crystal & space group & case & method & remark & result \\
\hline
Nb$_{3}$SI$_{6}$Br & P3m1 & - & r2SCAN+rVV10 & - & center-to-center distance between adjacent layers in the bulk 6.79 angstrom; min. interlayer contact length 3.92 angstrom \\
Mg3Te2Se & Cc & Eu on Mg's site, site 4a at 0 0.07 0, in the growth that favours it most & r2SCAN+rVV10 with HSE06 band edges & - & formation energy for E$_{F}$ in the middle of the band gap 1.15 eV \\
monoclinic HfO$_{2}$ & - & (Ba$_\text{Hf}$–H$_\text{i}$) defect complex & PBE0 & the host may rearrange around Ba_Hf–H_i(+1); the host may rearrange around Ba_Hf(0) & binding energy of the complex (energy cost of separating the pair) for Ba$_\text{Hf}^{0}$ + H$_\text{i}^{+1}$ ⇌ (Ba$_\text{Hf}$-H$_\text{i}$)$^{+1}$ 0.46 eV \\
Sc0.5Y0.5Se & Fm-3m & random alloy & r2SCAN meta-GGA & - & avg. NN spacing (Sc–Se) 2.77 angstrom; avg. NN spacing (Y–Se) 2.85 angstrom \\
Cu2SnTe3 & Imm2 & (011) surface, ending in Te over Sn and, on the other side, ending in Cu over Te & r2SCAN+rVV10 & - & γ$_{avg}$ 0.49 J m⁻²; average isotropic surface stress (positive = tensile) 0.5 N/m \\
CuGaTeSe & Cc & Se on Te's site, in the growth that favours it most & r2SCAN+rVV10 with HSE06 band edges & - & formation energy for E$_{F}$ in the middle of the band gap 0.07 eV \\
Sr$_{5}$Ti$_{2}$N$_{6}$ & C2/c & Co$_\text{Ti}$ center & r2SCAN with HSE06 band edges & further charges may be stable & transition level ε(+2/+1) measured from the VBM 0.46 eV; transition level ε(+2/+1) measured down from the CBM 2.13 eV; transition level ε(+1/0) measured from the VBM 0.90 eV; transition level ε(+1/0) measured down from the CBM 1.69 eV; transition level ε(0/−1) measured from the VBM 1.55 eV; transition level ε(0/−1) measured down from the CBM 1.04 eV \\
CePd₂Si₂ & I4/mmm, no. 139 & single lanthanum impurity atom & r2SCAN meta-GGA & it replaces Ce & ΔH$_{soln}$ (at solute saturation) 0.01 eV; solute relaxation volume 2.5 Å³ per solute atom \\
(110) ordered In$_{0.25}$Ga$_{1.75}$O$_{3}$ surface & P$\bar{1}$ & top layer 3 O, then InGa$_{3}$O$_{5}$ & r2SCAN meta-GGA & - & tensile surface stress τ averaged over in-plane directions 2.4 N/m \\
LaCuIn & P-62m & neutral La vacancy, La-rich & r2SCAN meta-GGA & - & defect formation energy without geometry optimisation 3.05 eV; net magnetic moment change Δμ 0.0 Bohr magnetons \\
(101) Pt$_{2}$AuAl surface & P4/mmm & top layer a half-occupied layer of Au, then Pt & r2SCAN meta-GGA & - & surface formation energy 1.61 J m⁻² \\
HfNbO₄(310) & I4₁md, no. 109 & 2 O termination above HfNb, from the bulk band edges & r2SCAN meta-GGA & - & IP 4.22 eV \\
GdBe13 & Fm-3c & (110) surface, ending in Be over 2 Be & r2SCAN meta-GGA & - & local moment on the gadolinium atoms nearest the surface 7.08 Bohr magnetons \\
LiSi$_{2}$N$_{3}$ & Cmc2$_{1}$ & Si$_\text{Li}$ center, defect formation energy minimized over growth conditions & r2SCAN with HSE06 band edges & - & formation energy for E$_{F}$ in the middle of the band gap 4.79 eV \\
(10$\bar{1}$1) Zr$_{2}$Ru$_{3}$Sb$_{2}$ surface & R3m & top layer a half-occupied layer of Sb, then Ru, Zr, Ru, Sb and Ru & r2SCAN meta-GGA & - & work function Φ 3.96 eV \\
(10$\bar{1}$3) Ba$_{3}$OS$_{2}$ surface & P$\bar{3}$m1 & top layer a half-occupied layer of O, then Ba, from the bulk band edges & HSE06 hybrid DFT & - & IP 4.38 eV \\
zuktamrurite (FeP$_{2}$) & - & (101)-oriented surface, top layer P, then Fe, from the bulk band edges & HSE06 hybrid DFT & - & IP 5.50 eV \\
Cu$_{2}$B$_{2}$SeS$_{3}$ & C2 & F$_\text{Se}$ center, defect formation energy minimized over growth conditions & r2SCAN with HSE06 band edges & - & formation energy for E$_{F}$ in the middle of the band gap 1.99 eV \\
Ti$_{3}$VN$_{4}$ & Pm$\bar{3}$m & dilute Cu impurity & r2SCAN meta-GGA & it replaces V; with a chemical potential of -1.68 eV for the replaced atom & heat of solution ΔH$_{sol}$ from the pure element 1.62 eV \\
HfSe$_{2}$ & R$\bar{3}$m & - & r2SCAN+rVV10 & - & ionisation energy I of the free-standing layer 5.90 eV; monolayer EA 4.94 eV; geometric thickness of one layer (without vdW radii) 3.12 angstrom; monolayer strain on release from the crystal 0.0 %; center-to-center distance between adjacent layers in the bulk 6.36 angstrom; min. interlayer contact length 3.90 angstrom \\
CaPdP$_{2}$O$_{7}$ & Imma & Pd$_\text{i}$ center & r2SCAN with HSE06 band edges & further charges may be stable & transition level ε(+1/0) measured from the VBM 1.01 eV; transition level ε(+1/0) measured down from the CBM 1.36 eV \\
defect chalcopyrite CdAl$_{2}$Te$_{4}$ & I$\bar{4}$ & Si$_\text{Al}$ center, site multiplicity 2, Wyckoff letter b, coordinates 0, 0, 0.5 & r2SCAN+rVV10 with HSE06 band edges & - & zero-phonon line for hole capture in charge state 0 1.76 eV; reorganisation energy λ for hole capture by a centre of charge 0 0.30 eV; mean phonon energy of the q → q + 1 hole-capture transition with q = 0 20 meV; S (Huang–Rhys, lower bound) for h⁺ capture at q = 0 15.2; classical energy barrier for hole capture by multiphonon emission at charge 0 1.75 eV; luminescence band maximum for radiative capture of a hole by the defect with charge 0 1.46 eV \\
rutile TiO$_{2}$ & - & (Al$_\text{Ti}$–Nb$_\text{Ti}$) defect complex & HSE06 hybrid DFT & sensitive to the host's soft mode & transition level ε(+2/+1) measured from the VBM 0.30 eV; transition level ε(+2/+1) measured down from the CBM 3.08 eV; transition level ε(+1/0) measured from the VBM 0.36 eV; transition level ε(+1/0) measured down from the CBM 3.02 eV; transition level ε(0/−1) measured from the VBM 3.07 eV; transition level ε(0/−1) measured down from the CBM 0.31 eV \\
CoPd2O6 & P-31m & - & HSE06 hybrid DFT & - & calculated monolayer band gap 2.96 eV \\